Simulation summary

Compound, Space group, Case, Theory, Result
CsAsCl6, F-43m, on the lattice of CsVCl6, RS-DDH, computed lowest direct band-gap energy E_dir 4.474 eV
Al4GaP5, I-4, keeping the Al4GaAs5 lattice, GGA-PBEsol, Debye temperature Θ_D from the average sound velocity 491.6 K
Ca7Bi3O2, I4/mmm, +1.6% (001) biaxial strain, HSEsol, mean atomic volume 24.8 Å^3/atom
famatinite (Cu3SbS4), -, under uniaxial strain of +1.6% in the [110] direction, r²SCAN, average transverse strain -0.517 %
GaSiO3, P-31m, +2.25% shear strain between [1-100] and [0001], r²SCAN, electron effective mass 0.41 m_e
CdZnO2, Pmmm, at 8 GPa, LDA, mean density of states in a window of roughly ±0.4 eV centred on E_F 0.123 states/eV per atom
AlGaWO6, P-31c, -, GGA-PBEsol, second-order elastic constant C13 127.2 GPa; second-order elastic constant C33 298.4 GPa; second-order elastic constant C44 106.9 GPa; Poisson's ratio (Voigt–Reuss–Hill average) 0.284; longitudinal wave velocity of the polycrystalline aggregate 7.055 km/s; polycrystalline shear wave velocity 3.875 km/s
Ta3Os, Pm-3n, "under uniaxial strain of +1.5% in the [110] direction, other dimensions fixed", HSE, mean density of states in a window of roughly ±0.2 eV centred on E_F 0.455 states/eV per atom
MoPt3Ni, C2/c, -, EAM (force field), mean atomic volume 14.3 Å^3/atom
Mg2PbHg4Se7, R3m, under 2 GPa pressure, HSE, computed electronic band gap 0.76 eV
HfTiZr4Si4, P4/m, -, LDA, mean density of states in a window of roughly ±0.2 eV centred on E_F 0.902 states/eV per atom
Al3S4, Cmmm, -, PET-MAD-S 1.6 (machine-learned potential), Hill-averaged shear modulus G_H 55.57 GPa; Hill Young's modulus E_H 133.4 GPa; Poisson's ratio (Voigt–Reuss–Hill average) 0.200; longitudinal wave velocity of the polycrystalline aggregate 7.214 km/s; polycrystalline shear wave velocity 4.416 km/s; Debye temperature Θ_D from the average sound velocity 560.0 K